Computed values

Task: estimate the DFT-r2SCAN result for t-phase Hf0.25Zr0.75O2 (space group P42/nmc) with 3.12 cation% Si (cell and ions relaxed to zero stress, single Zr24Hf7SiO64 SQS cell) (remark: the same calculation in r2SCAN+rVV10 missed its lab check).
Answer: energy relative to the polar o-phase (Pca2_1) -5.4 meV per formula unit

Task: estimate the r2SCAN+rVV10 result for Sc,V co-doped antipolar orthorhombic Pbca HfO2 with 6.25% Sc and 6.25% V on the cation sites (cell and ions relaxed to zero stress, single Hf28Sc2V2O64 SQS cell) (remark: not checked against measurements).
Answer: energy relative to the polar o-phase (Pca2_1) -10.2 meV per formula unit